DFT results

At the r²SCAN level, tetragonal Ru-Pd-Ni compound Ru<sub>4</sub>Pd<sub>4</sub>Ni [No. 139] (+3% strain applied along the [001] axis) shows a unit-cell parameter a of 8.072 Å, a c of 3.886 Å, a ρ<sub>calc</sub> of 11.66 g/cc, a mean NN distance of 2.607 Å, a shortest Ni nearest-neighbour distance of 2.711 Å and a first-shell Ni bond distance (max.) of 2.779 Å.
At the r²SCAN level, tetragonal LaSb (lanthanum monoantimonide) [No. 123] (at the lattice parameters of PuSb) (remark: without LO-TO splitting) shows a maximum zone-center phonon frequency (no LO-TO splitting) of 159 cm-1.
At the r²SCAN level, rhombohedral barium palladium sulfide Ba<sub>2</sub>PdS [No. 166] shows an electron effective mass of 0.34 m₀.
At the OFR2 level, tetragonal In<sub>2</sub>SiSTe<sub>2</sub> [No. 107] (remark: doubtful) shows a DOS within ~0.2 eV of E<sub>F</sub> of 0.483 states/eV per atom.
According to rVV10, triclinic C<sub>3</sub>H<sub>20</sub>Cl<sub>2</sub>N<sub>2</sub>O<sub>5</sub>Pt [No. 2] (under an applied pressure of 1.5 GPa) (remark: without LO-TO splitting) has a maximum zone-center phonon frequency (no LO-TO splitting) of 3605 cm-1.
At the PBEsol level, orthorhombic Cr-Mo-Pt-Ni compound CrMoPt<sub>2</sub>Ni<sub>12</sub> [No. 65] ([001]–[010] shear strain: +3%) shows a net magnetic moment μ of 0.06 μB per atom.
At the MACE-MPA-0+D3(BJ) (machine-learned potential) level, RbKCdO2 [I4mm] (+3% biaxial strain in the (001) plane) shows a mean atomic volume of 24.4 Å^3/atom.
According to PBEsol, A15 triniobium germanide [No. 223] has a bulk modulus B of 188 GPa.